DFT results

With r²SCAN, we obtain for a Ca₅Fe₆O₁₄(011) slab in Cmc2₁, No. 36 (remark: perhaps lowered by a distortion) a surface energy of 1.08 J/m². With r²SCAN, we obtain for ScGaAl₂O₆ in Pna2₁, No. 33 a formation energy of -3.11 eV per atom. Calculations on Ba₂ZnSb₂ in Ibam, No. 72 with HSE06 with spin-orbit coupling yield an excess of the least direct gap over the band gap by HSE06 with spin-orbit coupling of 0.22 eV and a narrowing of HSE06's band gap by spin-orbit coupling of 0.23 eV. Calculations on Mg₂MoSe₃ in P4/nmm, No. 129 with r²SCAN+rVV10 yield a density of 5.04 g/cm³, an energy above competing phases of 137 meV/atom, a cohesive energy of 3.99 eV/atom and a states at Fermi level of 0.15 per eV per atom.